Computed values

compound & symmetry & theory & result \\
\hline
LaAc$_{4}$N$_{5}$ & #79 & r²SCAN + SOC & spin-splitting energy ΔE (VB) 75 meV; valence-band linear Rashba/Dresselhaus spin-splitting coefficient 0.91 eV Å; SOC-induced conduction-band spin splitting 0.00 meV \\
C$_{7}$H$_{6}$N$_{2}$O$_{5}$ & #9 & r²SCAN + SOC & spin-splitting energy ΔE (VB) 0.00 meV; SOC-induced conduction-band spin splitting 0.00 meV \\
CeMgTcN3 & P21/m & r²SCAN + SOC & spin-splitting energy ΔE (VB) 0.00 meV; valence-band linear Rashba/Dresselhaus spin-splitting coefficient 0.00 eV Å; SOC-induced conduction-band spin splitting 0.00 meV; spin-splitting parameter α of the conduction band 0.00 eV Å \\
FeSi$_{4}$As$_{4}$ & #1 & r²SCAN + SOC & spin-splitting energy ΔE (VB) 7 meV; valence-band linear Rashba/Dresselhaus spin-splitting coefficient 0.15 eV Å; SOC-induced conduction-band spin splitting 3 meV \\
CsRbCa2P2 & P4mm & r²SCAN + SOC & spin-splitting energy ΔE (VB) 0.00 meV; SOC-induced conduction-band spin splitting 0.00 meV \\
BaPd(PO$_{4}$)$_{2}$ & #12 & r²SCAN + SOC & spin-splitting energy ΔE (VB) 0.00 meV; valence-band linear Rashba/Dresselhaus spin-splitting coefficient 0.00 eV Å; SOC-induced conduction-band spin splitting 0.00 meV; spin-splitting parameter α of the conduction band 0.00 eV Å \\
MgCdO$_{2}$ & #8 & r²SCAN + SOC & spin-splitting energy ΔE (VB) 0.00 meV; valence-band linear Rashba/Dresselhaus spin-splitting coefficient 0.08 eV Å; SOC-induced conduction-band spin splitting 0.00 meV \\
ZnTe & P6422 & r²SCAN + SOC & spin-splitting energy ΔE (VB) 120 meV; valence-band linear Rashba/Dresselhaus spin-splitting coefficient 0.47 eV Å; SOC-induced conduction-band spin splitting 0.00 meV \\
trimagnesium diborate & #58 & r²SCAN + SOC & spin-splitting energy ΔE (VB) 0.00 meV; valence-band linear Rashba/Dresselhaus spin-splitting coefficient 0.00 eV Å; SOC-induced conduction-band spin splitting 0.00 meV; spin-splitting parameter α of the conduction band 0.00 eV Å \\
BiAlO3 & Pmc21 & r²SCAN + SOC & spin-splitting energy ΔE (VB) 22 meV; valence-band linear Rashba/Dresselhaus spin-splitting coefficient 0.46 eV Å; SOC-induced conduction-band spin splitting 0.00 meV \\
Ta$_{3}$SeI$_{7}$ & #186 & r²SCAN + SOC & spin-splitting energy ΔE (VB) 0.00 meV; SOC-induced conduction-band spin splitting 0.00 meV; spin-splitting parameter α of the conduction band 0.10 eV Å \\
LiYCdBr$_{6}$ & #163 & r²SCAN + SOC & spin-splitting energy ΔE (VB) 0.00 meV; valence-band linear Rashba/Dresselhaus spin-splitting coefficient 0.00 eV Å; SOC-induced conduction-band spin splitting 0.00 meV; spin-splitting parameter α of the conduction band 0.00 eV Å \\
C$_{4}$H$_{15}$N$_{5}$O$_{5}$S & #2 & r²SCAN + SOC & spin-splitting energy ΔE (VB) 0.00 meV; valence-band linear Rashba/Dresselhaus spin-splitting coefficient 0.00 eV Å; SOC-induced conduction-band spin splitting 0.00 meV; spin-splitting parameter α of the conduction band 0.00 eV Å \\
YCu$_{2}$ScO$_{4}$ & #164 & r²SCAN + SOC & spin-splitting energy ΔE (VB) 0.00 meV; valence-band linear Rashba/Dresselhaus spin-splitting coefficient 0.00 eV Å; SOC-induced conduction-band spin splitting 0.00 meV; spin-splitting parameter α of the conduction band 0.00 eV Å \\
Ca$_{7}$GeN$_{6}$ & #60 & r²SCAN + SOC & spin-splitting energy ΔE (VB) 0.00 meV; valence-band linear Rashba/Dresselhaus spin-splitting coefficient 0.00 eV Å; SOC-induced conduction-band spin splitting 0.00 meV; spin-splitting parameter α of the conduction band 0.00 eV Å \\
NaZnHP2O7 & P-1 & r²SCAN + SOC & spin-splitting energy ΔE (VB) 0.00 meV; valence-band linear Rashba/Dresselhaus spin-splitting coefficient 0.00 eV Å; SOC-induced conduction-band spin splitting 0.00 meV; spin-splitting parameter α of the conduction band 0.00 eV Å \\
LiAlOS & #26 & r²SCAN + SOC & spin-splitting energy ΔE (VB) 0.00 meV; SOC-induced conduction-band spin splitting 0.00 meV \\
RbKCuAs & #11 & r²SCAN + SOC & spin-splitting energy ΔE (VB) 0.00 meV; valence-band linear Rashba/Dresselhaus spin-splitting coefficient 0.00 eV Å; SOC-induced conduction-band spin splitting 0.00 meV; spin-splitting parameter α of the conduction band 0.00 eV Å \\
Fr2YInI6 & Fm-3m & r²SCAN + SOC & spin-splitting energy ΔE (VB) 0.00 meV; valence-band linear Rashba/Dresselhaus spin-splitting coefficient 0.00 eV Å; SOC-induced conduction-band spin splitting 0.00 meV; spin-splitting parameter α of the conduction band 0.00 eV Å \\
SrAl12O19 & P63mc & r²SCAN + SOC & spin-splitting energy ΔE (VB) 0.00 meV; SOC-induced conduction-band spin splitting 0.00 meV \\
CaZnGe2N4 & I-4 & r²SCAN + SOC & spin-splitting energy ΔE (VB) 0.00 meV; SOC-induced conduction-band spin splitting 0.00 meV \\
Ag$_{2}$Al$_{2}$GeS$_{6}$ & #12 & r²SCAN + SOC & spin-splitting energy ΔE (VB) 0.00 meV; valence-band linear Rashba/Dresselhaus spin-splitting coefficient 0.00 eV Å; SOC-induced conduction-band spin splitting 0.00 meV; spin-splitting parameter α of the conduction band 0.00 eV Å \\
TlBa$_{3}$IrO$_{6}$ & #167 & r²SCAN + SOC & spin-splitting energy ΔE (VB) 0.00 meV; valence-band linear Rashba/Dresselhaus spin-splitting coefficient 0.00 eV Å; SOC-induced conduction-band spin splitting 0.00 meV; spin-splitting parameter α of the conduction band 0.00 eV Å \\
Mg2WO5 & Cmcm & r²SCAN + SOC & spin-splitting energy ΔE (VB) 0.00 meV; valence-band linear Rashba/Dresselhaus spin-splitting coefficient 0.00 eV Å; SOC-induced conduction-band spin splitting 0.00 meV; spin-splitting parameter α of the conduction band 0.00 eV Å \\
CsAgC$_{2}$ & #131 & r²SCAN + SOC & spin-splitting energy ΔE (VB) 0.00 meV; valence-band linear Rashba/Dresselhaus spin-splitting coefficient 0.00 eV Å; SOC-induced conduction-band spin splitting 0.00 meV; spin-splitting parameter α of the conduction band 0.00 eV Å \\
Rb4Ba2SnP4 & Cc & r²SCAN + SOC & spin-splitting energy ΔE (VB) 0.00 meV; SOC-induced conduction-band spin splitting 0.00 meV \\
stannous oxide & #19 & r²SCAN + SOC & spin-splitting energy ΔE (VB) 0.00 meV; valence-band linear Rashba/Dresselhaus spin-splitting coefficient 0.05 eV Å; SOC-induced conduction-band spin splitting 0.00 meV; spin-splitting parameter α of the conduction band 0.22 eV Å \\
Ba$_{3}$(VO)$_{2}$(PO$_{4}$)$_{4}$ & #2 & r²SCAN + SOC & spin-splitting energy ΔE (VB) 0.00 meV; valence-band linear Rashba/Dresselhaus spin-splitting coefficient 0.00 eV Å; SOC-induced conduction-band spin splitting 0.00 meV; spin-splitting parameter α of the conduction band 0.00 eV Å \\
CsRb$_{2}$KSb$_{2}$O$_{5}$ & #8 & r²SCAN + SOC & spin-splitting energy ΔE (VB) 0.00 meV; SOC-induced conduction-band spin splitting 0.00 meV \\
AgHgSbSe$_{2}$ & #11 & r²SCAN + SOC & spin-splitting energy ΔE (VB) 0.00 meV; valence-band linear Rashba/Dresselhaus spin-splitting coefficient 0.00 eV Å; SOC-induced conduction-band spin splitting 0.00 meV; spin-splitting parameter α of the conduction band 0.00 eV Å \\
Li$_{7}$N$_{2}$I & #160 & r²SCAN + SOC & spin-splitting energy ΔE (VB) 12 meV; SOC-induced conduction-band spin splitting 0.00 meV \\
Na4Tl3AgO8 & C2/m & r²SCAN + SOC & spin-splitting energy ΔE (VB) 0.00 meV; valence-band linear Rashba/Dresselhaus spin-splitting coefficient 0.00 eV Å; SOC-induced conduction-band spin splitting 0.00 meV; spin-splitting parameter α of the conduction band 0.00 eV Å \\